Calculated properties

GaAl3P4 (space group P-43m), Ir on Al's site, an ordered alloy | r²SCAN | distance between Ir and its nearest neighbor P in the +2 charge state: 2.28 angstrom | Δr(Ir) from the lattice site, q = +2: 0.02 angstrom | distance between Ir and its nearest neighbor P in the +1 charge state: 2.30 angstrom | Δr(Ir) from the lattice site, q = +1: 0.06 angstrom
InAlP2 (space group P-4m2), Ir on In's site | r²SCAN | distance between Ir and its nearest neighbor P in the +2 charge state: 2.29 angstrom | Δr(Ir) from the lattice site, q = +2: 0.01 angstrom | distance between Ir and its nearest neighbor P in the +1 charge state: 2.31 angstrom | Δr(Ir) from the lattice site, q = +1: 0.01 angstrom